the reaction SiH<sub>2</sub>I<sub>2</sub>* → SiHI<sub>2</sub>* + H* on Si-terminated NbSi<sub>2</sub>(10-12) precovered with 7.8 CH<sub>3</sub> per nm² (slab area 1.53 × 10⁻¹⁴ cm² per cell) was studied in rev-vdW-DF2 (remark: this method missed its lab check on clean surfaces' barriers; the surface itself rearranges; the layer rearranges into a higher form than its reference, and a lower one may exist; may include a further rebuilding of the surface; any barrier to entering the layer is left out), where its transition-state energy relative to the gas-phase reactant equals 0.69 eV.

the reaction Rh(CH2CHCHCH2)(Cp)* → Rh(Cp)* + CH2CHCHCH2* on Rh(100) was studied in RPBE//rev-vdW-DF2 (remark: it probably has a faster way to split), where its transition-state energy relative to the gas-phase reactant equals -0.65 eV.

Within optB88-vdW//rev-vdW-DF2, the reaction Sc(acac)3* → Sc(acac)2* + acac* on Al/Sc-terminated Al3Sc(111) precovered with 10.3 Sc per nm² (2.03 nm² cell, acac: acetylacetonate) (remark: the same calculation in rev-vdW-DF2 missed its lab check on clean surfaces' barriers; the saddle has no imaginary mode on a rigid slab) is found to have a transition-state energy relative to the gas-phase reactant of -11.58 eV.

Ir(acac)(CO)<sub>2</sub>* → Ir(CH<sub>3</sub>C(O)CC(CH<sub>3</sub>)O)(CO)<sub>2</sub>* + H* on Ir(111) with an Zn precoverage of 15.5 per nm² (1.61 nm² cell, acac: acetylacetonate) was studied in RPBE//rev-vdW-DF2, where its transition-state energy relative to the gas-phase reactant equals 4.20 eV.